Within PBEsol, InGa2Al2Sb5 (space group Imm2) (-1% biaxial strain in the (100) plane) is found to have a distance from antimony to the furthest atom in its first coordination sphere of 2.781 Å and an out-of-plane strain normal to (100) of 0.667 %.

Within r2SCAN+D3(BJ), BiSbSeTe2 (space group C2/m) (+0.8% (100) biaxial strain) is found to have a distance from antimony to the furthest atom in its first coordination sphere of 3.073 Å and an out-of-plane strain normal to (100) of -0.925 %.